Computed values

## Si(111) with one Si-H bond per outermost atom, of which 2.6 per nm² are converted to Si-Br, recoil ejection of SiBr from the surface, single trajectory, recoil energy 18.73 eV, whole SiBr group kicked along the outward surface normal, 3 Si–Si bonds to the surface, group's Si atom 2.25 Å below the topmost atom, 1.15 nm² cell, 0 K
r²SCAN molecular dynamics results
gain in potential energy (at 9.1 fs): 0.88 eV
gain in potential energy (at 18.58 fs): 2.74 eV
gain in potential energy (at 28.37 fs): 4.50 eV
gain in potential energy (at 38.53 fs): 5.71 eV
gain in potential energy (at 50.91 fs): 6.84 eV
gain in potential energy (at 62.08 fs): 7.90 eV